Calculated properties

We ran r²SCAN with spin-orbit coupling on Bi3SbI2Br2 (Cm, no. 8) and found that its proportion of conduction band edge spin polarization along one axis, r2SCAN meta-GGA is 95 % and its valley splitting energy at the top of the valence band with the r2SCAN meta-GGA is 0.000 meV.

When ordered In0.5Al0.5P (I-42d, no. 122) is calculated with r²SCAN with spin-orbit coupling, the proportion of conduction band edge spin polarization along one axis, r2SCAN meta-GGA is 50 %, the overall weight of one spin axis in the CB-edge spin texture with the r2SCAN meta-GGA is 50 % and the valley splitting energy at the top of the valence band with the r2SCAN meta-GGA is 0.000 meV.

We ran r²SCAN with spin-orbit coupling on Li2BaCdAs2 (P3m1) and found that its proportion of conduction band edge spin polarization along one axis, r2SCAN meta-GGA is 50 %, its overall weight of one spin axis in the CB-edge spin texture with the r2SCAN meta-GGA is 50 % and its valley splitting energy at the top of the valence band with the r2SCAN meta-GGA is 0.000 meV.

When defect chalcopyrite zinc aluminum telluride is calculated with r²SCAN with spin-orbit coupling, the proportion of conduction band edge spin polarization along one axis, r2SCAN meta-GGA is 50 % and the valley splitting energy at the top of the valence band with the r2SCAN meta-GGA is 0.000 meV.